Computed values

formula & space group & system & measured & method & remark & result \\
\hline
SnWCoBaO6 & F-43m, #216 & - & - & SevenNet-l3i5 (machine-learned potential) & - & lowest optical phonon at the zone centre (negative if imaginary) -132.2 cm⁻¹ \\
NbTaC2 & R-3m, #166 & P = 1.5 GPa & - & DFT-PBEsol & - & lowest optical phonon at the zone centre (negative if imaginary) 110.5 cm⁻¹ \\
hafnium titanate & I-4m2, #119 & P = 10 GPa & - & DFT-PBEsol & doubtful & lowest optical phonon at the zone centre (negative if imaginary) 59.36 cm⁻¹ \\
Pb2CdMgO4 & Pm, #6 & - & - & DFT-PBE & - & lowest optical phonon at the zone centre (negative if imaginary) 45.60 cm⁻¹; mean electronic relative permittivity 4.758; long-wavelength refractive index (mean over directions) 2.181 \\
copper(I) selenide & R-3m, #166 & - & - & DFT-PBEsol & - & lowest optical phonon at the zone centre (negative if imaginary) -60.88 cm⁻¹ \\
orthorhombic zinc silicon nitride & - & (010) in-plane biaxial strain of -2% & ZnSiN2 (Pna21): refractive index = 2.179 (film, at 676.4 nm, in the basal plane, TE min guided mode, assumed to be n_x) & DFT-PBE & - & lowest optical phonon at the zone centre (negative if imaginary) 139.7 cm⁻¹; mean electronic relative permittivity 5.099; long-wavelength refractive index (mean over directions) 2.258 \\
PtZrSe4 & P2/m, #10 & +3.38% shear deformation between [001] and [010] & - & SevenNet-0+D3(BJ) (machine-learned potential) & - & lowest optical phonon at the zone centre (negative if imaginary) -26.57 cm⁻¹ \\
NiPt2IrSi4 & Pm, #6 & - & - & MACE-MPA-0 (machine-learned potential) & - & lowest optical phonon at the zone centre (negative if imaginary) 60.04 cm⁻¹ \\
NbSSe & - & atomically thin sheet, biaxially strained in plane by +0.75% & - & DFT-PBE & - & lowest optical phonon at the zone centre (negative if imaginary) 150.7 cm⁻¹ \\
Nb4TaP5 & P-6m2, #187 & - & - & PET-OMat-S (machine-learned potential) & - & lowest optical phonon at the zone centre (negative if imaginary) 90.90 cm⁻¹ \\
In2PAs & P3m1, #156 & (0001) in-plane biaxial strain of +3%, no out-of-plane cell relaxation & - & DFT-r2SCAN & - & lowest optical phonon at the zone centre (negative if imaginary) 31.37 cm⁻¹ \\
AlInCu2O4 & P-3m1, #164 & - & - & SevenNet-l3i5 (machine-learned potential) & - & lowest optical phonon at the zone centre (negative if imaginary) 54.42 cm⁻¹ \\
zinc aluminum selenide & - & atomically thin sheet & - & MACE-MPA-0 (machine-learned potential) & - & lowest optical phonon at the zone centre (negative if imaginary) 27.22 cm⁻¹ \\
CdI2-type iron(II) bromide & P-3m1, #164 & - & - & rev-vdW-DF2 & - & lowest optical phonon at the zone centre (negative if imaginary) 91.94 cm⁻¹ \\
AlLuSc2O6 & R3, #146 & - & - & MACE-MPA-0 (machine-learned potential) & - & lowest optical phonon at the zone centre (negative if imaginary) 156.2 cm⁻¹ \\
NiCoSi4 & P4/mmm, #123 & (001) in-plane biaxial strain of -4.5% & - & DFT (LDA) & - & lowest optical phonon at the zone centre (negative if imaginary) 215.9 cm⁻¹ \\